* pristine tungsten (110) substrate, N atom (in C8H21N2Si; bonded to 2 C and Si) of reacted SiH2(NEt2)2 (split into C8H21N2Si (on W) and H (on W)), surface coverage 0.67 nm⁻²: r2SCAN+rVV10 (remark: other products may be lower) shortest bond length N-C 1.46 Å, longest bond length N-C 1.47 Å, bond length N-Si 1.72 Å, height above the adsorbate-free surface's top heavy atom 3.6 Å
* Mo(110), with half a layer of O in threefold hollows (2×1), N atom (in C8H21N2Si; bonded to 2 C and Si; one of 2 alike) of reacted SiH2(NEt2)2 (split into C8H21N2Si (on O) and H (on Mo)), coverage 0.55 per nm²: r2SCAN+rVV10 (remark: other products may be lower) shortest bond length N-C 1.46 Å, longest bond length N-C 1.47 Å, bond length N-Si 1.70 Å, height above the adsorbate-free surface's top heavy atom 2.6 Å
* 2×1-reconstructed Ge(100) slab with both atoms of every dimer singly H-terminated, N atom (in C6H18N3Zr; bonded to 2 C and Zr; one of 3 alike) of the adsorbed product of the step Ge-H* + Zr(NMe2)4 → Ge-Zr(NMe2)3* + HNMe2, surface coverage 0.78 nm⁻²: r2SCAN+rVV10 (remark: the product may have lower forms) shortest bond length N-C 1.44 Å, longest bond length N-C 1.45 Å, bond length N-Zr 2.02 Å, height above the adsorbate-free surface's top heavy atom 3.6 Å
* pristine TiN (100) facet, N atom (in C12H29N3Ta; bonded to 2 C and Ta, and to Ti of the surface) of the adsorbed product of the step Ta(NtBu)(NEt2)3 → Ta(NtBu)(NEt2)2* + NEt2*, surface coverage 0.86 nm⁻²: r2SCAN+rVV10 (remark: the product may have lower forms) shortest bond length N-C 1.48 Å, longest bond length N-C 1.49 Å, bond length N-Ta 2.12 Å, bond length N-Ti (to the surface) 2.31 Å, height above the adsorbate-free surface's top heavy atom 2.3 Å